Simulation summary

RhCo4 [P-6m2]
functional: HSE06
remark: doubtful: it includes the strain energy of another functional's geometry
formation energy: -0.06 eV per atom

orthorhombic AlIn3Cu2 [#42]
functional: LDA
remark: doubtful: it includes the strain energy of another functional's geometry
formation energy: -0.01 eV per atom

Nb5CrW4 [Cm]
functional: HSE06
remark: doubtful: it includes the strain energy of another functional's geometry
formation energy: 0.09 eV per atom

VRu3 [Pm-3m]
functional: HSE06
remark: doubtful: it includes the strain energy of another functional's geometry
formation energy: -0.09 eV per atom